| Compound | System | Functional | Remark | ¹⁷O C_Q [MHz] | Quadrupole asymmetry parameter η |
|---|---|---|---|---|---|
| low-density a-InGaZnO4 (ρ = 5.53 g/cm³) | O atom (neighbours Ga at 1.90 Å (which has 4 O), Zn at 1.95 Å (5 O), In at 2.07 Å (4 O); 2.65 Å from the defect) at an O vacancy holding one H (charge +1; as H on metal; the missing O was bonded to 4 In; nearest metals In at 2.2 Å, In at 2.3 Å, In at 2.5 Å, In at 2.5 Å and Ga at 3.5 Å) | HSE06 on r2SCAN geometries | such values missed their lab check; a learned potential made the glass | 4.57 | 0.47 |